When a polar o-phase (Pca21) Hf$_{0.5}$Zr$_{0.5}$O$_2$ (001) film with 6 layers of metal ions and vacuum on both sides (polar c axis, alternating Hf/Zr planes, (1×2) surface cell, 1 O²⁻ added to the positive face and as many removed from the negative face per 53 Å²) is calculated with r²SCAN+rVV10 (remark: not checked against measurements; it may have no barrier to the lower form; only metastable), the ⟨q$_{Bader}$⟩ of cations in cation layer 1 (numbered from the surface that P points to) is 2.58 e, the ⟨q$_{Bader}$⟩ of cations in cation layer 2 (numbered from the surface that P points to) is 2.66 e, the ⟨q$_{Bader}$⟩ of cations in cation layer 3 (numbered from the surface that P points to) is 2.67 e, the ⟨q$_{Bader}$⟩ of cations in cation layer 4 (numbered from the surface that P points to) is 2.67 e, the ⟨q$_{Bader}$⟩ of cations in cation layer 5 (numbered from the surface that P points to) is 2.65 e and the ⟨q$_{Bader}$⟩ of cations in cation layer 6 (numbered from the surface that P points to) is 2.58 e.

When MoO2Cl2 adsorbed on a full inhibitor layer of acetic acid (bound by AcOH + OH* → C2H3O2* + H2O; 3.4 per nm²) on amorphous WO$_3$ with 4.1 OH/nm² (model of the native oxide on W) (slab cell with a surface area of 1.46 nm²) is calculated with rev-vdW-DF2//r²SCAN+rVV10 (remark: not checked against measurements; one patch of a glass that a learned potential made), the molecular ΔE$_{ads}$ (negative for binding) is -0.72 eV.

When the gas-phase reaction cyclo[C(CH2)CHCHCHCH] → cyclo[C(CH2)CHCCHCH] + H is calculated with CCSD(T)//PBE0-D3(BJ) (remark: not checked against measurements), the molar reaction enthalpy at 298 K is 484.6 kJ/mol.

When a C atom (bonded to 3 H and Zn) of intact adsorbed ZnMe2 on clean NiSi(010) (Pnma setting, b the shortest axis) (adsorbed at a surface density of 0.89 × 10¹⁴ per cm²) is calculated with r²SCAN+rVV10 (remark: the thin slab distorts; the surface is metastable, as it has a lower form; at best metastable, as a reacted form is lower), the carbon–hydrogen bond length is 1.09 Å, the carbon–zinc bond length is 2.00 Å and the height h above the top non-H atom of the adsorbate-free slab is 2.7 Å.

We ran B2GP-PLYP-D3(BJ)//ωB97X-D3(BJ) on the appearance of Cl⁺ from gaseous TiCl$_2$(OH)$_2$ under electron impact (co-products: TiCl(OH)$_2$ + 2 e⁻) (remark: not checked against measurements) and found that its 0 K thermochemical limit for the reaction is 16.99 eV.

We ran r²SCAN + Boltzmann transport with a constant mean free path on TaBe$_{12}$ [I4/mmm] (DFT-r2SCAN optimised crystal structure) (remark: not checked against measurements) and found that its three-axis-averaged transverse orbital Δρ/ρ(0) at Bℓ = 100 T nm (ℓ the mean free path) is 2.5 %, its three-axis-averaged transverse orbital Δρ/ρ(0) at Bℓ = 1000 T nm (ℓ the mean free path) is 49 %, its longitudinal orbital MR ratio [ρ(B) − ρ(0)]/ρ(0) at Bℓ = 100 T nm, three-axis mean is 1.2 % and its longitudinal orbital MR ratio [ρ(B) − ρ(0)]/ρ(0) at Bℓ = 1000 T nm, three-axis mean is 26 %.

We ran TASK on H_i in the interfacial region of Si$_3$N$_4$ on Si(001) (Δz = 1.0 Å into Si from interface 1, 1 N bonded in the +1 state, 1 Si in the -1 state) (remark: one site in one model; a metastable level in HSE06; the same calculation in HSE06 missed its lab check) and found that its energy of the +1/0 charge transition level above the valence-band maximum of silicon is 0.74 eV and its energy of the 0/-1 charge transition level above the valence-band maximum of silicon is 0.23 eV.

When $\mathrm{H_{i}}$ in GaAs (gallium(III) arsenide) (charge +1, C3v symmetry, local vibrational mode: the highest of 2, mainly a stretch of As-H) is calculated with r²SCAN (remark: rough, as the stretch pulls hard on its neighbours), the harmonic wavenumber ν̃ is 2106 cm^-1, the vibrational wavenumber in the harmonic approximation using a cell with 64 sites and a single k point is 2113 cm^-1 and the harmonic frequency with the defect's H replaced by D is 1497 cm^-1.

When Ti(CH$_3$)Cl$_3$ + Si$_2$H$_6$ → TiH(CH$_3$)Cl$_2$ + SiH$_3$SiH$_2$Cl (gas-phase ligand exchange) is calculated with ωB97M-V//ωB97X-D3(BJ), the Eckart tunnelling correction κ for the highest-energy TS at 100 °C is 1, the Eckart tunnelling correction κ for the highest-energy TS at 200 °C is 1, the Eckart tunnelling correction κ for the highest-energy TS at 300 °C is 1 and the Eckart tunnelling correction κ for the highest-energy TS at 400 °C is 1.

When tricarbonyl(trimethylenemethane)ruthenium adsorbed on a full inhibitor layer of butylamine (bound by BuNH2 → C4H10N* + ½ H2; 6.1 per nm²), less one molecule per cell, on bare Cu(111) (1.48 nm² cell) is calculated with transition-state theory on optB88-vdW//r²SCAN+rVV10 (remark: not checked against measurements; with estimated vibrations), the log10 of the first-order rate constant for molecular desorption in s⁻¹ at 150 °C is 10.5, the log10 of the first-order rate constant for molecular desorption in s⁻¹ at 250 °C is 11.9 and the log10 of the first-order rate constant for molecular desorption in s⁻¹ at 350 °C is 12.8.

When the reaction Ta(NMe2)5 → C10H29N5Ta* + H* (by C-H scission; Ta(NMe2)5 = pentakis(dimethylamido)tantalum) at a full inhibitor layer of acetic acid (bound by AcOH → C2H3O2* + ½ H2; 7.6 per nm²) on clean Ru(0001) (slab cell with a surface area of 1.57 nm²) is calculated with optB88-vdW//r²SCAN+rVV10 (remark: not checked against measurements; from a constrained structure, not a true saddle; the inhibitors move aside, over an unknown barrier), the E$_{TS}$ relative to the separated reactants is 4.33 eV, the activation barrier relative to the adsorbed state is 5.17 eV and the E$_{TS}$(inhibited) − E$_{TS}$(uninhibited), each at its best site is 5.64 eV.

We ran rev-vdW-DF2//r²SCAN+rVV10 on the removal of one surface atom as SiF4(g) on 4H-SiC(0001), with one H on each top Si atom, after replacing 6.1 H per nm² by F (A = 0.98 nm² per surface cell) (remark: not checked against measurements; an upper bound; on the hexagonally stacked one of this polytype's two terraces) and found that its energy of removal at the most favourable site found, using surface ligands where any are needed is 8.97 eV.

When gaseous TiCp(OMe)3 (name: (cyclopentadienyl)trimethoxotitanium) is calculated with binary-encounter-Bethe (BEB) theory on Hartree-Fock orbitals with an ωB97M-V threshold (remark: not checked against measurements; Hartree-Fock's electronic state may differ from DFT's), the electron-impact TICS at 10 eV is 0.290 Å², the electron-impact TICS at 12 eV is 1.02 Å², the electron-impact TICS at 15 eV is 2.99 Å², the electron-impact TICS at 20 eV is 7.90 Å², the electron-impact TICS at 30 eV is 16.1 Å² and the electron-impact TICS at 50 eV is 23.7 Å².

When a two-atom system of uncharged Cr and Te in free space (lowest-lying state found, measured from the free-atom dissociation limit) is calculated with scalar-relativistic ωB97M-V (remark: not checked against measurements), the pair interaction energy at an interatomic distance of 1.3 Å is 48.39 eV, the pair interaction energy at an interatomic distance of 1.4 Å is 31.74 eV, the pair interaction energy at an interatomic distance of 1.5 Å is 20.82 eV, the pair interaction energy at an interatomic distance of 1.6 Å is 13.06 eV, the pair interaction energy at an interatomic distance of 1.8 Å is 4.119 eV and the pair interaction energy at an interatomic distance of 2 Å is 0.039 eV.

We ran r²SCAN on an In atom (with a share of the trapped electrons; neighbours O at 2.13, 2.14, 2.25 and 2.31 Å; nearest metal In at 3.00 Å; 4.82 Å from the defect) at an O vacancy holding one H (charge -1; as H on metal; the missing O was bonded to 2 In and 2 Zn; nearest metals Zn at 1.9 Å, Zn at 2.0 Å, In at 2.2 Å, In at 2.4 Å and Zn at 3.3 Å) in amorphous In-Zn-O with In:Zn = 1:2 (remark: a learned potential made the glass; it may ionize in a larger cell; metals trap two of the electrons, and in HSE06 such forms are almost never as stable as charge +1) and found that its defect-induced increase in the s-electron population of the atom's sphere is 0.14.

When the gas-phase dissociative electron attachment e⁻ + SiH2(vinyl) → SiH(vinyl) + H⁻ is calculated with PBE0-D3(BJ)//ωB97X-D3(BJ) (remark: not checked against measurements), the 0 K thermochemical limit for the reaction is 2.33 eV.

When the ($\mathrm{H_{i}}$–$\mathrm{H_{i}}$) defect complex in InP (indium(III) phosphide) (charge 0, atom: P with 4 In at 2.55 to 2.58 Å, 3.0 Å from the defect) is calculated with r²SCAN, the QTAIM atomic charge of P in the ground state is -0.82 e and the Δq$_{Bader}$(P) relative to the pristine bulk is 0.00 e.

We ran r²SCAN on the ($\mathrm{H_{i}}$–$\mathrm{v_{Al}}$) defect complex in θ-aluminium oxide (ground-state configuration in each charge state) (remark: the supercell may bias an open shell's anisotropy; not checked against measurements) and found that its formation energy sensitivity to equibiaxial tensile strain in the (001) plane for the defect with charge 0, ∂E$_{form}$/∂ε is 119 meV/% and its slope of defect formation energy vs. axial tensile strain, uniaxial stress in the [100] direction, q = 0 is -14 meV/%.

When a Zn atom (bonded to 4 O; 3.66 Å from the defect) at interstitial H (charge +1; as a hydroxyl; nearest metals In at 2.6 Å, In at 2.6 Å, In at 2.8 Å, Ga at 3.3 Å and In at 3.3 Å) in amorphous InGaZnO4 is calculated with LAK on r²SCAN geometries (remark: such values missed their lab check; a learned potential made the glass), the C_Q (e²qQ/h) of ⁶⁷Zn is -29.8 MHz.

We ran HSE06 on r²SCAN+rVV10 geometries on Sc-doped monoclinic Hf$_{0.5}$Zr$_{0.5}$O$_2$ (P21/c) with Sc on 6.25% of cation sites and charge-compensating vacancies on 1.56% of O sites (+1% biaxial strain relative to the polar phase's (001) plane, lowest-energy orientation for this phase, one Hf$_{15}$Zr$_{15}$Sc$_2$O$_{63}$ SQS cell) (remark: not checked against measurements) and found that its relative energy with respect to the ferroelectric Pca2_1 film is -58.4 meV per formula unit.

We ran HSE06-D3(BJ) on r²SCAN+rVV10 geometries on the CO + holey h-BN system (one molecule on a free-standing single layer, six atoms of one ring removed, 6 rim atoms bearing one H apiece) (remark: r2SCAN+rVV10 missed its lab check on the few such cases measured) and found that its adsorption energy (in its physisorption well on the way out, negative if bound) is -0.110 eV and its adsorption energy (in its physisorption well on the way in, negative if bound) is -0.102 eV.

When Ru on Al's site in L12 Al3Sc [Pm-3m] is calculated with PBEsol (remark: not checked against measurements), the formation energy relative to the unstrained crystal at -1.5% hydrostatic volume strain is -24 meV, the formation energy relative to the unstrained crystal at +1.5% hydrostatic volume strain is 25 meV, the E$_f$(ε) − E$_f$(0) for biaxial strain ε = -2% in the (001) plane, most favorable orientation is -69 meV, the E$_f$(ε) − E$_f$(0) for biaxial strain ε = +2% in the (001) plane, most favorable orientation is 19 meV, the E$_{form}$(ε = -1%) − E$_{form}$(ε = 0), uniaxial σ ∥ [100], lowest-energy orientation is -20 meV and the E$_{form}$(ε = +1%) − E$_{form}$(ε = 0), uniaxial σ ∥ [100], lowest-energy orientation is 5 meV.

When a pair of N-on-S defects facing each other across a suspended 2H-MoS$_2$ monolayer is calculated with rev-vdW-DF2 (remark: a lower bound, as the guest's own compounds aren't counted; not checked against measurements), the formation energy in charge state 0, Mo-rich conditions, with N in equilibrium with N$_2$ gas is 0.72 eV and the formation energy in charge state 0, S-rich conditions, with N in equilibrium with N$_2$ gas is 3.40 eV.

When the etch step (*O)2(*SiH)SiF + HF(g) + H2O(g) → (*O)(*SiH)SiF2 + *OH + H2O(g) (HF breaking the Si-O back bond, with H2O as the proton's relay; O inserted in two of its back bonds) on (2×1)-reconstructed Si(100) surface with each dimer atom capped by a single H (1.18 nm² slab model) is calculated with r²SCAN+rVV10, the Si–F distance of the newly created bond at the product geometry is 1.61 Å and the O–H distance of the newly created bond at the product geometry is 0.96 Å.